Relaxed structures from a DFT study of the ligand transfer F* + Si(CH3)4 → CH3* + SiF(CH3)3, which hands CH3 to a top Al atom (originally bonded to 2 O and 2 F) on amorphous Al2O3 with 7.2 F per nm²

They can include metastable forms and reference structures, such as a clean host or a free molecule. Learned potentials proposed many of the starting structures, and made any amorphous part.

A slab (Al36C4F8H18O53Si), relaxed in r2SCAN+rVV10 with the first 52 atoms held:
120
Lattice="10.3634 0 0 -0.0736 10.699 0 0 0 30" pbc="T T F"
H 0.559 4.656 6
H 9.607 0.713 6.199
H 5.632 10.403 6.731
O 0.467 5.129 6.829
O 9.748 10.666 6.761
H 9.216 6.821 7.071
O 5.081 10.394 7.52
H 5.85 3.325 7.611
H 1.074 0.032 7.696
O 8.667 6.339 7.703
O 9.895 2.857 7.856
O 7.309 9.059 7.923
O 7.394 1.112 8.008
O 5.21 2.731 8.013
O 2.407 3.369 8.13
Al 9.449 4.684 8.081
Al 1.776 5.05 8.104
O 2.843 6.349 8.106
Al 8.641 10.293 8.097
O 1.708 0.529 8.281
Al 1.059 2.227 8.485
Al 5.694 1.061 8.626
O 7.882 4.029 8.639
O 9.609 8.793 8.656
Al 8.473 2.212 8.85
Al 5.698 9.097 8.78
Al 8.071 7.672 8.858
O 3.776 9.044 9.201
Al 3.864 3.176 9.336
O 0.419 4.942 9.326
O 9.387 0.712 9.424
Al 3.141 7.388 9.432
O 4.031 1.361 9.509
O 6.329 7.542 9.528
Al 2.936 10.63 9.5
O 5.972 10.427 9.972
Al 6.879 4.149 10.114
O 0.801 2.328 10.245
O 5.134 4.168 10.174
Al 10.305 8.272 10.16
O 1.593 7.613 10.329
O 9.011 7.104 10.36
O 7.605 2.534 10.503
O 2.728 4.054 10.619
Al 0.226 0.58 10.739
O 4.096 6.629 10.674
Al 0.954 4.024 10.781
O 1.936 10.629 10.955
O 7.274 5.504 11.122
Al 5.875 6.843 11.183
O 9.971 9.604 11.252
Al 4.009 4.947 11.604
Al 5.922 10.101 11.645
Al 8.882 5.889 11.707
O 10.041 4.495 11.914
Al 1.981 7.355 12.04
Al 8.093 1.853 12.072
O 9.805 1.29 12.231
O 6.345 8.44 12.204
O 2.372 5.765 12.423
O 6.978 0.559 12.534
O 5.289 5.87 12.574
O 4.45 10.565 12.567
O 0.321 7.52 12.723
Al 2.609 10.448 12.684
Al 10.043 9.202 12.947
O 2.81 8.567 13.052
O 2.373 1.533 13.206
O 8.034 3.17 13.22
O 3.7 3.954 13.159
O 8.712 5.892 13.539
Al 0.637 1.306 13.586
O 0.917 10.264 13.586
Al 9.602 4.145 13.782
Al 5.56 0.541 13.906
Al 7.037 8.551 13.913
O 5.484 2.292 13.994
Al 2.448 4.956 14.024
O 8.764 8.682 13.952
Al 3.668 2.452 14.063
Al 5.238 5.931 14.282
Al 10.176 6.775 14.313
O 0.701 5.202 14.391
O -0.011 2.595 14.535
Al 6.906 3.153 14.606
Al 2.887 7.923 14.72
O 3.54 6.271 14.789
O 6.522 7.113 14.777
O 6.49 10.05 14.784
F 4.019 0.775 14.948
O 6.2 4.698 15.071
F 1.19 7.713 15.17
F 2.763 3.459 15.261
Al 7.716 5.764 15.312
O 8.629 4.179 15.438
F 9.407 0.388 15.586
O 7.516 1.887 15.741
F 9.175 6.776 15.792
F 3.683 8.903 15.77
Al 9.226 2.524 15.935
Al 7.703 0.114 15.979
F 7.316 5.956 17.168
H 4.192 5.464 17.275
F 9.789 2.453 17.488
H 7.85 8.911 17.616
H 6.076 3.166 17.745
H 4.671 7.122 17.677
C 7.467 9.935 17.693
C 4.655 6.09 18.04
H 6.424 9.867 18.015
Si 6.349 5.505 18.474
H 8.039 10.435 18.477
H 7.585 3.379 18.644
C 6.534 3.674 18.596
H 4.011 6.06 18.922
H 6.042 3.309 19.502
H 7.083 7.508 19.7
C 7.121 6.431 19.873
H 8.166 6.142 20.004
H 6.596 6.22 20.807
